First-principles data

## amorphous Ga-Zn oxide (Ga:Zn = 5:1), O atom (bonded to 3 Ga at 1.85 to 1.99 Å) (the lower in coupling of 2 such), defect-free, quenched sample 1
r²SCAN results
remark: such values missed their lab check; a learned potential made the glass
NQCC C_Q for ¹⁷O: 5.59 MHz
η (EFG): 0.31

## aqueous cleavage of the Si-H bond of SiH(SiH3)2-H (a cluster model of silicon) by HF with acetic acid, reactants plus 3 explicit H2O, preformed etchant complex conc. 1 M, associative mechanism
LC-ωPBE-D3(BJ)/SMD//B3LYP-D4 results
remark: this method missed its lab check
Δ‡G at 25 °C (greatest increase from the reactants or any preceding local minimum): 84.9 kJ mol⁻¹
lg(k/s⁻¹) per bond from Eyring theory at 25 °C and c(preassociated etchant) = 1 mol/L: -2.1

## fragmentation of a free CoI molecule into Co⁺ + I⁻ by inelastic electron scattering
PBE0-D3(BJ)//ωB97X-D3(BJ) results
remark: not checked against measurements
thermodynamic threshold energy at 0 K: 7.44 eV

## originally adsorbate-free amorphous InGaZnO<sub>4</sub> following an uptake of 7.7 HCl per nm², removal of one surface atom as GaCl3(g), cell area 1.16 nm²
HSE06//r2SCAN+rVV10 results
remark: not checked against measurements; a rebuilt layer, which a real surface needn't reach; an upper bound; one patch of a glass that a learned potential made
energy cost of removal at the easiest site found, with any ligands abstracted from the surface: 3.27 eV

## H-terminated Si<sub>0.5</sub>Ge<sub>0.5</sub>(001)-(2×1) apart from the reaction site, pseudomorphically strained to Si (−2.0%), reaction Ge2H6(g) → GeH3* + GeH3* (dissociative adsorption) at the two atoms of one dimer (bare Ge and bare Ge), surface supercell of 2.36 nm²
r2SCAN+rVV10 results
remark: not checked against measurements; one random arrangement of the alloy; other bonds change too; the product isn't quite the equation's
reaction energy relative to the separated reactants: -0.77 eV

## hydroxylated monoclinic HfO<sub>2</sub>(-111) with terminal and bridging OH densities of 2.3 and 2.3 nm⁻² respectively, band of the rock of CH3 bonded to Si (the higher in wavenumber of 2 such; 3 modes per cell) at the reacting site after the step O-H* + SiMe2(NMe2)2 → O-SiMe2(NMe2)* + HNMe2, simulation cell of 1.3 nm²
GGA-PBEsol results
remark: not checked against measurements; the product may have lower forms
infrared band strength per cell for out-of-plane polarisation: 42 km/mol

## host Hf-O bond close to the interface of an amorphous HfO<sub>2</sub> film on amorphous InGaZn<sub>4</sub>O<sub>7</sub>, 0.9 Å into the amorphous HfO2 from interface 1, total charge 0, reaction: Hf-O + H2 → Hf-H + H-O
HSE results
remark: one path at one site in one model; an end point may not be fully relaxed; the path dips below its start; not checked against measurements
energy of the reaction-path starting point relative to the neutral site and H<sub>2</sub> at infinite separation: 1.67 eV

## the reaction SiH3N(CH3)2* → SiH2N(CH3)2* + H* on Si-terminated CoSi2(111)
optB88-vdW//rev-vdW-DF2 results
remark: not checked against measurements
surface reaction energy ΔE, each adsorbate in its own cell: -0.96 eV

## amorphous Al<sub>2</sub>O<sub>3</sub> with 7.2 OH/nm², reaction [C6H5S]* + Mo(CO)6 → [C6H5S]Mo(CO)5* + CO at a full inhibitor layer of benzenethiol (bound by PhSH + OH* → C6H5S* + H2O; 2.7 per nm²), less one molecule per cell,, 10 Pa gas pressure, 1.11 nm² cell
transition-state theory on HSE06-D3(BJ)//r2SCAN+rVV10 results
remark: not checked against measurements; one patch of a glass that a learned potential made; the slab has a lower form; with estimated vibrations
log10 of net reaction events per site per second at 150 °C, disregarding competing reactions: -4.9
log10 of net reaction events per site per second at 250 °C, disregarding competing reactions: -4.1
log10 of net reaction events per site per second at 350 °C, disregarding competing reactions: -3.5

## polar Pca2₁ phase of ZrO<sub>2</sub> with 9.38 cat.% Ge, zero stress, single Zr<sub>29</sub>Ge<sub>3</sub>O<sub>64</sub> SQS cell, homogeneous polarization switching with polar and spacer layers interchanged
HSE06 on r2SCAN+rVV10 geometries results
remark: not checked against measurements; the polar phase is strongly distorted; the path passes a structure below both polar states
activation barrier for ferroelectric switching: 4.2 meV per formula unit

## gaseous Mo(cod)(CO)3⁺, cation of: tricarbonyl(1,5-cyclooctadiene)molybdenum
ωB97M-V//ωB97X-D3(BJ) results
ground-state 2S + 1 value: 2

## gas-phase dissociative electron attachment e⁻ + Hf(SiMe3)(OMe)3 → Hf(OMe)3 + SiMe3⁻
ωB97M-V//ωB97X-D3(BJ) results
remark: not checked against measurements
thermodynamic threshold energy at 0 K: 1.96 eV

## H interstitial near the Si(001) interface with Si<sub>2</sub>N<sub>2</sub>O, 4.5 Å into the amorphous Si2N2O from interface 2, bonded to 1 N at charge +1, bonded to 2 Si at charge -1, Fermi level at the VBM of Si, against H2 molecules
r²SCAN results
remark: one site in one model; not checked against measurements
defect formation energy in charge state 0: 2.54 eV
defect formation energy in charge state -1: 2.18 eV

## oxygen vacancy in amorphous indium–gallium–zinc oxide (In:Ga:Zn atomic ratio 2:1:3), model 2 (162 atoms/cell)
HISS + transition-state theory with r2SCAN prefactors results
remark: a learned potential made the glass; not checked against measurements; corrected for the glass's own relaxation
log D (base 10, D in cm²/s) at 300 °C with E<sub>F</sub> pinned at the CBM and trapping in the 0 charge state: -9.0

## gaseous Ga(acnac), acnac: 4-methylamino-3-penten-2-onato
PBE0-D3(BJ) results
R(Ga-N), central atom-ligand: 2.095 Å
R(Ga-O), central atom-ligand: 1.982 Å
intrinsic atomic orbital charge on the central Ga: 0.32 e
net Bader charge on the Ga center: 0.67 e

## HfO<sub>2</sub> in the tetragonal P42/nmc structure with Pb replacing 3.12% of the cations, charge-balanced by vacancies on 1.56% of the O sites, zero external stress, random alloy modelled by one Hf<sub>31</sub>PbO<sub>63</sub> SQS
r2SCAN+rVV10 results
remark: this method missed its lab check; the tetragonal cell is distorted, and is tetragonal only on average
relative energy with respect to the ferroelectric Pca2_1 phase: 60.3 meV per formula unit

## amorphous MoO<sub>3</sub> with 4.1 OH/nm² (model of the native oxide on Mo), reaction [C6H5N]H* + Hf(NMe2)4 → [C6H5N]Hf(NMe2)3* + HNMe2 (Hf(NMe2)4 = tetrakis(dimethylamido)hafnium) at a full inhibitor layer of aniline (bound by aniline + OH* → C6H6N* + H2O; 2.7 per nm²), less one molecule per cell,, 10 Pa gas pressure, 1.46 nm² cell
transition-state theory on optB88-vdW//r2SCAN+rVV10 results
remark: not checked against measurements; a higher saddle may lie on the way; a structure isn't fully relaxed; from a constrained structure, not a true saddle; its electronic state is in doubt; one patch of a glass that a learned potential made; with estimated vibrations
log10 k<sub>fwd</sub> (k<sub>fwd</sub> in s⁻¹, adsorbed reactant) at 250 °C: 1.8

## dissociation of adsorbed SiCl<sub>2</sub> into adsorbed SiCl and Cl on CO-precovered Rh(111) (7.9 CO per nm²), A = 1.01 nm²
rev-vdW-DF2 results
length of the breaking Si-Cl bond in the transition state: 2.71 Å
magnitude of the imaginary frequency at the transition state in the rigid-slab approximation: 102 cm⁻¹
net adsorbate charge at the transition state from Bader analysis: 0.57 e
zero-point energy contribution to the forward activation barrier: -0.02 eV

## (2×2)-O/Ru(0001) with 1/4 ML of O at hcp sites, reaction RuCp2 → C10H9Ru* + H* (by C-H scission, on the surface's metal atoms; RuCp2 = bis(cyclopentadienyl)ruthenium), 10 Pa gas pressure, 1.01 nm² cell
transition-state theory on optB88-vdW//r2SCAN+rVV10 results
remark: r2SCAN+rVV10 missed its lab check on sticking probabilities
Arrhenius activation energy of the surface reaction starting from the adsorbed state at 250 °C: 0.30 eV
log10 k<sub>fwd</sub> (k<sub>fwd</sub> in s⁻¹, adsorbed reactant) at 250 °C: 10.1
decadic logarithm of the reverse reaction rate constant, k in s⁻¹, at 250 °C: 10.3
log10 of the reactive sticking coefficient at 250 °C: 0.0

## peroxide state of self-trapped holes (charge +2) in amorphous In-Zn oxide with cation ratio In:Zn = 1:3, Fermi level at the conduction band minimum, against the perfect film
r²SCAN results
remark: a learned potential made the glass; not checked against measurements, and a related check on crystals missed
standard deviation over sites at the top of the valence band of the formation energy (charge +2): 0.48 eV

## Si substituting for Ru at the Σ5 (310)[001] symmetric tilt grain boundary in CsCl-type RuAl, 1.18 solute atoms per nm²
r²SCAN results
shortest silicon-ruthenium distance: 2.30 Å
shortest silicon-aluminum distance: 2.44 Å
Bader charge of the Si solute: 0.19 e
grain boundary expansion relative to the clean boundary, measured along the boundary normal: 0.05 Å

## reactant complex of the gas-phase protolysis Co(acac)2 + HCOOH → Co(HCOO)(acac) + Hacac, quartet; Hacac: acetylacetone (enol), acac: acetylacetonate
PBE0-D3(BJ)//ωB97X-D3(BJ) results
remark: not checked against measurements
enthalpy relative to the separated reactants at 298 K: -48.0 kJ mol⁻¹

## gaseous SnMe2(tBu)⁺, singlet, cation of: (tert-butyl)dimethyltin
ωB97X-D3(BJ) results
Hirshfeld charge of the tin atom: 0.79 e
Hirshfeld charge on each CH3 ligand: 0.03 e
net charge on the tert-butyl ligand from Hirshfeld population analysis: 0.15 e

## ZnO (P63mc) at a doping level of 1.2×10²¹ cm⁻³ (2.78% substitution of Zn by B), non-SOC calculation, ordered array of neutral impurities, host at its undoped r2SCAN lattice constants
r²SCAN results
remark: the same calculation in HSE06 missed its lab check
Fermi energy referenced to the VBM: 2.377 eV
blue shift of the absorption edge: 1.282 eV
optical effective mass of the conduction electrons: 0.480 mₑ
unscreened plasma energy ħω_p: 1.84 eV